| Crystal | Space group | System | Functional | Result |
|---|---|---|---|---|
| Sr₃Ca₃IrPt₂ | P6̄2m | species: H2 O2 | DFT (r2SCAN) | −ΔE_rxn for H₂ uptake 1.90 eV per molecule; gravimetric H₂ uptake in the first step 0.42 %; −ΔE_rxn for O₂ uptake 12.44 eV per molecule; gravimetric O₂ uptake in the first step 1.7 % |
| Lu4Pd3 | I4/mmm | species: H2 | DFT (r2SCAN) | −ΔE_rxn for H₂ uptake 2.19 eV per molecule; gravimetric H₂ uptake in the first step 0.20 % |
| Pr₂ScPt₂ | R3̄ | species: H2 O2 | DFT (r2SCAN) | −ΔE_rxn for H₂ uptake 2.01 eV per molecule; gravimetric H₂ uptake in the first step 0.19 %; −ΔE_rxn for O₂ uptake 12.37 eV per molecule; gravimetric O₂ uptake in the first step 0.6 % |
| Ho₂LuNi₂ | C2/m | species: H2 | DFT (r2SCAN) | −ΔE_rxn for H₂ uptake 2.33 eV per molecule; gravimetric H₂ uptake in the first step 0.16 % |